Computed values

LiCu4B9C12N9I5 in P1; DFT-HSE06; calculated smallest direct band-gap energy E_g,dir: 0.93 eV; bandgap calculated with spin–orbit coupling (SOC): 0.93 eV
CsAl2TaO6 in I41/a; DFT-HSE06; calculated smallest direct band-gap energy E_g,dir: 5.44 eV; theoretical density: 4.04 g/cm3; E_hull (compound itself excluded from the hull): 58 meV/atom
Ag3ZrTeI5 in Cm; DFT-HSE06; calculated smallest direct band-gap energy E_g,dir: 2.01 eV; bandgap calculated with spin–orbit coupling (SOC): 1.72 eV
Cs3InSb2 in Pnma; DFT-HSE06; calculated smallest direct band-gap energy E_g,dir: 1.42 eV
BeSi5C4N2 in P-4m2; DFT-HSE06; calculated smallest direct band-gap energy E_g,dir: 2.65 eV
Th3P4 in I-43d; DFT-HSE06; calculated smallest direct band-gap energy E_g,dir: 0.79 eV; bandgap calculated with spin–orbit coupling (SOC): 0.55 eV [expt.: band gap 0.43 eV (Th3P4 type)]
Na4Zn3V3O12Cl in R3c; DFT-HSE06; calculated smallest direct band-gap energy E_g,dir: 4.95 eV
InGaTeSe in R3m; HSE06+D3; calculated smallest direct band-gap energy E_g,dir: 1.10 eV; theoretical density: 5.68 g/cm3; E_hull (compound itself excluded from the hull): 36 meV/atom
Cs2Cd3Te4 in Pnma; DFT-HSE06; calculated smallest direct band-gap energy E_g,dir: 2.48 eV [expt.: Cs2Cd3Te4 (Ibam): band gap 2.45 eV (direct)]
Cu2AgSnP7 in P21; DFT-HSE06; calculated smallest direct band-gap energy E_g,dir: 1.21 eV; theoretical density: 4.63 g/cm3; E_hull (compound itself excluded from the hull): 19 meV/atom
NaCoGe2O6 in P-31m; DFT-HSE06; calculated smallest direct band-gap energy E_g,dir: 5.12 eV
BaAgCuGeTe4 in P31; DFT-HSE06; calculated smallest direct band-gap energy E_g,dir: 1.35 eV
PaNbO5 in C2/m; DFT-HSE06; calculated smallest direct band-gap energy E_g,dir: 4.42 eV
CaCuOI2 in P-3m1; DFT-HSE06; calculated smallest direct band-gap energy E_g,dir: 1.83 eV
KLi2P9 in P1; DFT-HSE06; calculated smallest direct band-gap energy E_g,dir: 2.53 eV; theoretical density: 1.82 g/cm3; E_hull (compound itself excluded from the hull): 45 meV/atom
NaBaInTe2 in P3m1; DFT-HSE06; calculated smallest direct band-gap energy E_g,dir: 1.81 eV; bandgap calculated with spin–orbit coupling (SOC): 1.54 eV
SmY3O6 in Ia-3; DFT-HSE06 (remark: 4f levels left out); calculated smallest direct band-gap energy E_g,dir: 5.59 eV; bandgap calculated with spin–orbit coupling (SOC): 5.54 eV
lanthanum orthotantalate (LaTaO4) in Pbca; DFT-HSE06; calculated smallest direct band-gap energy E_g,dir: 4.76 eV
Ge3Te2Se in P3m1; DFT-HSE06; calculated smallest direct band-gap energy E_g,dir: 0.93 eV
Na2CuAs in Cmcm; DFT-HSE06; calculated smallest direct band-gap energy E_g,dir: 1.39 eV
Cs4TlZr7Ti4Nb7O42 in P1; r²SCANh; calculated smallest direct band-gap energy E_g,dir: 4.55 eV; theoretical density: 4.32 g/cm3
Ga3SiAs3 in R3; DFT-r2SCAN; calculated smallest direct band-gap energy E_g,dir: 1.22 eV
AuGaTe2 in Ibam; DFT-HSE06; calculated smallest direct band-gap energy E_g,dir: 0.81 eV
NaDyF4 in Pnma; DFT-HSE06 (remark: 4f levels left out); calculated smallest direct band-gap energy E_g,dir: 9.76 eV